dissociation of adsorbed N2 into 2 N adatoms on Mo(110) with NH preadsorbed at 7.1 nm⁻², 1.12 nm² cell / r2SCAN+rVV10//rev-vdW-DF2 (remark: the same calculation in rev-vdW-DF2 missed its lab check on clean surfaces' barriers; the layer has a lower arrangement that the search missed; the layer rearranges into a higher form than its reference, and a lower one may exist; the search may have missed a lower arrangement of the layer; any barrier to entering the layer is left out) / E_TS relative to the gas-phase reactant -0.44 eV
amorphous indium gallium oxide with an atomic In:Ga ratio of 1:1, O atom (bonded to 2 In and 2 Ga at 1.89 to 2.21 Å), defect-free, quenched sample 3 / r2SCAN with semicore states (remark: such values missed their lab check; a learned potential made the glass; the sign means little, as η is near 1) / oxygen-17 quadrupolar coupling C_Q -0.93 MHz
amorphous Al2O3 with 7.2 OH per nm², reaction AsH3 → AsH2* + H*, 1.11 nm² cell / HSE06-D3(BJ)//r2SCAN+rVV10 (remark: not checked against measurements; one patch of a glass that a learned potential made; the slab has a lower form) / reaction energy from the separated reactants to the adsorbed products 1.36 eV
single gas-phase pair of neutral Na and P atoms, lowest electronic state found, relative to the separate atoms / scalar-relativistic MP2 (remark: not checked against measurements) / E_int at R = 0.8 Å 96.97 eV / E_int at R = 0.9 Å 61.14 eV / E_int at R = 1 Å 40.28 eV / E_int at R = 1.1 Å 27.60 eV / E_int at R = 1.2 Å 19.54 eV / E_int at R = 1.3 Å 14.17 eV
Ni/Si-terminated NiSi(010) with one Ni atom 3.3 Å below the surface replaced by Mo, axes b < a < c / rev-vdW-DF2 / Mo z-coordinate relative to the top atoms of the clean slab (positive towards vacuum) -3.24 Å / Mo offset from the lattice site 0.21 Å / shortest Mo–Si distance 2.37 Å / shortest Mo–Ni distance 2.70 Å / QTAIM charge of Mo 0.06 e / maximum relaxation distance of any host atom 0.22 Å
2H-molybdenum diselenide, point defect Al(Mo) / HSE06 (remark: not checked against measurements) / maximum stable charge state, q_max 0.00 e / lowest value of q among the stable charge states -2 e
gaseous GaMe(OAc), name: (acetato)(methyl)gallium / binary-encounter-Bethe (BEB) theory on Hartree-Fock orbitals with an ωB97M-V threshold (remark: not checked against measurements) / electron-impact total ionization cross section (TICS) at 8 eV 0.0571 Å² / electron-impact total ionization cross section (TICS) at 10 eV 0.348 Å² / electron-impact total ionization cross section (TICS) at 12 eV 0.645 Å² / electron-impact total ionization cross section (TICS) at 15 eV 1.40 Å² / electron-impact total ionization cross section (TICS) at 20 eV 3.79 Å² / electron-impact total ionization cross section (TICS) at 30 eV 7.68 Å²
pseudomorphic Pd on Zr(0001) / r2SCAN+rVV10 (remark: this method missed its lab check on wetting; the slab's magnetism may be an artefact; this method wrongly makes the bulk metal magnetic) / wetting energy per atom for monolayer 1 (relative to unstrained bulk metal, negative if wetting is favorable) -0.97 eV / energy per atom to add ML 2, referenced to strain-free bulk metal 0.72 eV / energy per atom to add ML 3, referenced to strain-free bulk metal 0.37 eV / surface energy change Δγ at 1 ML, with the film metal referenced to its bulk -1.72 J m-2
4H-SiC (P63mc), interstitial C next to interstitial O, 4H polytype, charge 0, on the C site with 4 Si at 1.88 to 1.90 Å, atom: Si with 1 O at 1.66 Å and 3 C at 1.84 to 1.86 Å, 1.7 Å from the defect / PBEsol ΔSCF on r2SCAN geometries (remark: such values missed their lab check; the frozen core may make Si's shifts 10 to 20% too large) / Si 2p binding energy shift with respect to the corresponding site in the pristine bulk 0.66 eV / Si 2p BE shift referenced to the mean over Si sites in the pristine host 0.68 eV
low-density amorphous InGaZnO4 (4.75 g/cm³), O atom (neighbours In at 2.14 Å (which has 5 O), In at 2.16 Å (5 O), In at 2.18 Å (5 O), Zn at 2.29 Å (4 O)), defect-free, quenched sample 3, rearranged to a lower form, 1 eV broadening, energy scale calibrated to ZnO's measured peak / r2SCAN with half a core hole (remark: such values missed their lab check; a learned potential made the glass) / oxygen K-edge XAS onset (0.25 Mb cross-section threshold) 531.45 eV / centre of gravity of the oxygen K-edge X-ray absorption spectrum over 528–548 eV 538.06 eV / 1st peak energy in O K-XANES (of 3 peaks) 534.9 eV / energy position of oxygen K-edge XANES peak 2 of 3 539.1 eV / hν at O K-edge XAS peak 3 of 3 541.3 eV
tetragonal PTO (P4mm, No. 99), point defect Co(Pb) / r2SCAN with HSE06 band edges (remark: this method missed its lab check on levels) / ZPL (e⁻ capture at q = +1) 1.77 eV / Franck–Condon relaxation energy on electron trapping by the +1 charge state 1.38 eV / mean energy of the phonons coupled to electron capture by a center of charge +1 57 meV / lower-bound estimate of the Huang–Rhys parameter S for electron trapping in charge state +1 24.3 / classical ΔE_b for nonradiative electron capture at charge +1 0.03 eV
clean Si(001)-2×1, with its top layer of Sb, neutral Sb atom on Si's site, 2.36 nm² cell / r2SCAN+rVV10 / average antimony–host bond length (antimony in the second atomic layer) 2.73 Å / mean length of the Sb atom's bonds to the host (in the third atomic layer (between the dimer rows)) 2.59 Å / mean length of the Sb atom's bonds to the host (in the fourth atomic layer (between the dimer rows)) 2.58 Å / mean length of the Sb atom's bonds to the host (in the fourth atomic layer (under a dimer row)) 2.54 Å / mean Sb-host bond distance (Sb in the 6th atomic layer) 2.56 Å / mean length of the Sb atom's bonds to the host (in the ninth atomic layer) 2.56 Å
one Ge atom filling a single Mo vacancy 1.1 Å beneath the Si-terminated (112) facet of tetragonal-phase MoSi2, Ge relaxes off the site / BEEF-vdW on rescaled rev-vdW-DF2 geometries (remark: the same calculation in rev-vdW-DF2 missed its lab check on pure metals; metastable, as the impurity lies lower away from the site) / substitutional formation energy E_form (Ge supplied by solid germanium, Mo removed to solid molybdenum) 2.71 eV / E_seg (vs. equivalent site 5.0 Å deep, negative when this site is preferred) -1.89 eV
polar orthorhombic HfO2 (space group 29) with cation-site Mn at 6.25% and compensating O vacancies on 3.12% of the O sublattice, stress-free, one quasi-random Hf30Mn2O62 cell, single domain, axis 1 the long one and 3 along the polarization as counted from fluorite / r2SCAN (remark: not checked against measurements) / elastic stiffness C44 83 GPa / elastic stiffness C55 77 GPa / elastic stiffness C66 114 GPa
AlN (aluminum nitride), vacant N lattice site, charge +1, no free-carrier scattering, 1e20 defects/cm³ / PBEsol (partly with r2SCAN force constants) + T-matrix and Boltzmann transport (remark: the same calculation in r2SCAN missed its lab check on dopants that give free carriers; the defect's scattering is probably a little low; a lower structure may have been missed; this charge state may not be the stable one) / in-plane (⊥ c) lattice thermal conductivity at 300 K 172 W/(m K) / c-axis lattice thermal conductivity κ_L at 300 K 157 W/(m K)
α-quartz SiO2 (P3221), Ir on Si's site, net spin 2 μB at charge -3 and 1 μB at charge -4 / DD-r2SCAN (remark: the spin is unsure; an unsure charge correction) / ΔQ (-3/-4) 2.59 amu^½ Å / largest atomic displacement between the -3 and -4 charge states 0.20 Å